Simulation summary

## N₂H₄(ads) → 2 NH₂(ads) on Rh(111) with 11.9 preadsorbed F atoms per nm², A = 1.01 nm²
optB88-vdW//rev-vdW-DF2 results
remark: the same calculation in rev-vdW-DF2 missed its lab check on clean surfaces' barriers; any barrier to entering the layer is left out
energy of the transition state relative to the gas-phase reactant: -1.08 eV